Simulation summary

La4SeS5 in Immm; r²SCAN+rVV10; mh* (∥ c): 0.48 m_0; effective mass of holes in the a direction: 1.5 m_0; hole effective mass along the b axis: 10 m_0
ScTi2Al3 in Imma; r2SCAN meta-GGA; net spin moment: 0.00 μB/atom
Li3Tl2Br5 in C2/m; r²SCAN+rVV10; cell volume per atom: 26.9 Å³/atom
Sr2SiS4 in Pnma; r2SCAN meta-GGA; Vzz at the Si nucleus: -0.79 ×10²¹ V/m²; quadrupole asymmetry parameter for silicon: 0.82
Fr2YbI4 in I4/mmm; r²SCAN+rVV10 shifted to the HSE06 gap; photon energy at which the direct absorption coefficient reaches 1 μm⁻¹: 3.16 eV; theoretical absorption onset relative to the band gap: 0.12 eV; photon energy at which the direct absorption coefficient reaches 10 μm⁻¹: 4.00 eV; 589 nm absorption coefficient due to k-conserving transitions: 0.00 per μm; limiting efficiency of a 0.5-micrometre-thick solar cell based on the direct absorption spectrum: 3.0 %
Na2InSnCl5 in Cmc21; r²SCAN+rVV10; E_above_hull: 104 meV per atom; crystal binding energy relative to isolated atoms: 3.16 eV per atom; ρ: 3.05 g/cc; formation energy with SOC: -1.498 eV per atom
Cu3Zn2Al2 in R-3m; r2SCAN meta-GGA; ⟨q_Bader⟩(Cu): -1.03 e; ⟨q_Bader⟩(Zn): 0.09 e; ⟨q_Bader⟩(Al): 1.46 e
CrSbSe3 in P21/m; r²SCAN+rVV10 shifted to the HSE06 gap; theoretical absorption onset relative to the band gap: 0.27 eV; photon energy at which the direct absorption coefficient reaches 10 μm⁻¹: 1.05 eV; 589 nm absorption coefficient due to k-conserving transitions: 28 per μm; limiting efficiency of a 0.5-micrometre-thick solar cell based on the direct absorption spectrum: 9.4 %
Mn2Pd4GaSb in R-3m; r2SCAN meta-GGA; small-sphere absorption in water over the 400–700 nm range: 23 μm²/μm³; small-sphere absorption in water over the 700–1350 nm range: 6.5 μm²/μm³
huntite-type YCr3(BO3)4; r²SCAN+U; hole effective mass mh* in the (001) plane: 3.7 m_0; mh* (∥ c): 3.7 m_0
Th2Cd3Pb3 in Pmmm; r2SCAN meta-GGA; L* value: 82; colour parameter a*: 0.00; yellowness (b*): 7; CIE 1976 a,b chroma: 7
Ca2InAlS5 in Cmc21; HSE06 hybrid DFT; theoretical minimum vertical gap between the valence and conduction bands: 3.12 eV; bandgap calculated with spin–orbit coupling (SOC): 3.05 eV
TlSrF5 in C2/c; r2SCAN meta-GGA; occupation n_6s per Tl atom: 0.6; mean energy of the filled thallium 6s states measured from the valence band edge: -4.54 eV; occupation n_6p per Tl atom: 0.5; mean energy of the filled thallium 6p states measured from the valence band edge: -2.27 eV; occupation n_2p per F atom: 5.7; mean energy of the filled fluorine 2p states measured from the valence band edge: -1.32 eV
AgBiSn2Te4 in P2/m; r²SCAN+rVV10; occupation n_4d per Ag atom: 9.9; DOS-weighted average of E − EF over occupied Ag 4d states: -4.16 eV; occupation n_6s per Bi atom: 1.9; DOS-weighted average of E − EF over occupied Bi 6s states: -11.41 eV; occupation n_6p per Bi atom: 2.7; occupation n_5s per Sn atom: 1.9
YCu11Zn in C2/m; r2SCAN meta-GGA; unscreened plasma energy of the conduction electrons: 5.33 eV; lowest principal unscreened plasma frequency: 4.36 eV; lowest-energy plasmon: 11.38 eV; localised surface plasmon Q factor (−ε1/ε2) for 633 nm light: 1.1; solar absorptivity of the opaque material: 25 %; daylight transmittance of a 10 nm film: 32 %
Ba2La3NpN6 in C2/m; r2SCAN meta-GGA; (ρλ)_max (worst transport axis): 84.1 ×10⁻¹⁶ Ω m²; current spin polarization: 18 %
Sc6Au2ON in Fm-3m; r2SCAN meta-GGA; L* value: 76; colour parameter a*: -6; yellowness (b*): 10; CIE 1976 a,b chroma: 12
C14H14Cl2Zr in C2/c; r²SCAN+rVV10; effective hole mass mh parallel to [101]: 1.6 m_0; hole effective mass along the b axis: 2.9 m_0
K2SeS3 in P21/c; r²SCAN+rVV10; ⟨q_Bader⟩(K): 0.82 e; ⟨q_Bader⟩(Se): 0.61 e; ⟨q_Bader⟩(S): -0.75 e
CdMn2Br6 in P-31m; r²SCAN+U+rVV10; modulus of rigidity (G): 11.1 GPa; modulus of elasticity: 28.4 GPa; Poisson's ratio (μ): 0.28; ρ: 4.70 g/cc; bulk modulus: 19.3 GPa; universal anisotropy factor AU: 2.2
TaFeGa in Imma; r2SCAN meta-GGA; L* value: 77; colour parameter a*: 2; yellowness (b*): 3; CIE 1976 a,b chroma: 3
LaMg3Rh in P21/m; r2SCAN meta-GGA; ⟨q_Bader⟩(La): 1.17 e; ⟨q_Bader⟩(Mg): 0.67 e; ⟨q_Bader⟩(Rh): -3.18 e
Ti4Ru3Rh in Pmmm; r2SCAN meta-GGA; elastic stiffness constant C11: 394 GPa; elastic stiffness constant C12: 138 GPa; elastic stiffness constant C13: 135 GPa; elastic stiffness constant C22: 357 GPa; elastic stiffness constant C23: 182 GPa; elastic stiffness constant C33: 358 GPa
NpO3 in I4/mcm; r²SCAN shifted to the HSE06 gap; refractive index for 589 nm light polarised normal to the c axis: 2.05; refractive index n in the crystallographic c direction at λ = 589 nm: 2.31